Computed values

| Formula | Symmetry | System | Functional | Remark | Result |
|---|---|---|---|---|---|
| rock-salt SnAs | Fm-3m | (001) surface, 11.4 Å film | WC | doubtful | surface energy 0.55 J/m² |
| lithium (Li) | - | (110) slab, ca. 11 Å thick, outermost lithium exchanged for cadmium | PBE | - | density of states within about 0.2 eV of the Fermi level 0.525 states/eV per atom |
| Ga2InAs3 | Cm, monoclinic | Te_As center (next to 4 Ga), +0.8% biaxial strain in the (10-10) plane (cubic {211}), 1 in 12 substituted | PET-MAD-S 1.6 (machine-learned potential) | - | substitution energy 0.15 eV |
| matlockite-type BaFBr | P4/nmm | neutral Br interstitial, 24-atom cell | PBE | doubtful | net spin moment of the cell 0.333 μB; largest spin moment on one atom 0.148 μB |
| In2Hg | - | (100) slab, ~9 Å thick | LDA | - | work function 4.28 eV |
| orthorhombic beta-lithium aluminate | - | Zn_Li center, on 1 of 8 sublattice sites | PBEsol | - | lattice constant a 5.316 Å; lattice constant b 6.329 Å; lattice constant c 4.960 Å; mean distance from the doped site to its 4 nearest neighbours 2.084 Å; change in volume per atom 3.033 % |
| WRuO4 | Cmmm | (100) surface, 6.8 Å film | RPBE | - | density of states within about 0.2 eV of the Fermi level 0.626 states/eV per atom |
| Si3CGe2 | I-4m2, tetragonal | (100) surface plane, 5.4 Å thick | PET-OMat-S (machine-learned potential) | doubtful: the cell's symmetry or starting geometry may have kept it from a lower structure | surface energy 1.00 J/m² |
| YLaN2 | P4/mmm, tetragonal | - | LDA | doubtful: it includes the strain energy of another functional's geometry | energy of mixing from LaN and YN in the Fm-3m structure 91.75 meV/atom |
| ordered Hf0.5Ti0.5N | Pmmn, orthorhombic | V_Ti^0 center, 32-site supercell, all Δμ = 0 relative to the elemental phases | PBE | doubtful: it includes the strain energy of another functional's geometry | defect formation energy 2.81 eV |
| AlCu2Ag2 | I4mm, tetragonal | (110) surface plane, 6.3 Å thick | r2SCAN | - | work function 4.58 eV |
| Al5In3P3As2Sb3 | Pm | - | r2SCAN | - | energy of formation -0.39 eV per atom |
| BiTaS2Se2 | Cm | - | PBE+D3(BJ) | - | lattice constant a 12.21 Å; lattice constant b 3.585 Å; lattice constant c 6.639 Å; density 7.082 g/cm³; mean distance to the nearest neighbour 2.545 Å; β of the conventional cell 99.20 ° |
| 3R-molybdenum diselenide | - | ultrathin sheet, layer count 2 | optB88-vdW | - | electron affinity 4.09 eV |
| ScAl3N4 | P3m1 | (11-20) surface, 8.0 Å film | r2SCAN | - | surface energy 1.87 J/m² |
| WMoSe2Te2 | P-6m2 | Bi substituting for Te, 1 in 8 | rev-vdW-DF2 | - | substitution energy 1.25 eV |
| GaAlP2 | I-42d | (110) surface, 9.6 Å film | PET-OMat-S (machine-learned potential) | - | surface energy 0.83 J/m² |
| ordered CuAl0.5Ga0.5O2 | P-3m1, trigonal | Zn_Cu center, on 1 of 8 sublattice sites | PBE | doubtful | net spin moment of the cell 0.500 μB; largest spin moment on one atom 0.043 μB |
| Mo2W | Cmcm, orthorhombic | (001) surface plane, 6.7 Å thick | PBEsol | - | work function 4.85 eV |
| WSeTe | P-3m1, trigonal | ultrathin sheet, 1 monolayer | LDA | - | mean electron mass 0.30 electron masses |
| B2 RuHf | Pm-3m, cubic | (110) surface plane, 11.3 Å thick | r2SCAN | - | work function 4.42 eV |
| ordered W0.5Mo0.5GeSi | - | (100) slab, ~8 Å thick, indexed on the ordered crystal's axes | PBE | - | density of states within about 0.2 eV of the Fermi level 0.661 states/eV per atom |
| Ti2Hf2CN3 | R-3m, rhombohedral | - | PBEsol | - | density of states within about 0.4 eV of the Fermi level 0.313 states/eV per atom |
| CdTeMoO6 | P-42_1m, tetragonal | ultrathin sheet, layer count 2 | WC | - | electron affinity 5.04 eV |
| ZrTiO4 | C2/m | (100) surface, 6.1 Å film | PBEsol | - | mean distance to the nearest neighbour 1.895 Å; distance between the film's outermost nuclei 4.369 Å; shortest distance between two atoms 1.775 Å |
| ordered In0.6Ga0.4As | Imm2, orthorhombic | (100) surface plane, 8.4 Å thick | WC | - | calculated band gap 1.07 eV |
| cesium hexachloroplatinate (Cs2PtCl6) | Fm-3m, cubic | V_Pt^0 center, supercell of 36 atoms | PBE | - | mean outward shift of the defect site's first shell of neighbours -0.247 Å; largest shift of a host atom 1.940 Å |
| cubic indium nitride | - | (110) surface plane, 8.8 Å thick | PBE | - | ionization potential 5.18 eV |
| 3R-MoSSe | - | ultrathin sheet, layer count 4 | PW91 | doubtful | electron affinity 5.74 eV |
| GaIn3N3As | P3m1, trigonal | (11-20) surface plane, 5.4 Å thick | r2SCAN+rVV10 | - | ionization potential 4.94 eV |
| Mg2AlIn | P2/m | Sn substituting for Al, 1 in 8 | r2SCAN+rVV10 | - | density of states within about 0.4 eV of the Fermi level 0.387 states/eV per atom |
| IrCaS3 | Cmcm, orthorhombic | - | SevenNet-l3i5 (machine-learned potential) | - | bulk modulus 86 GPa |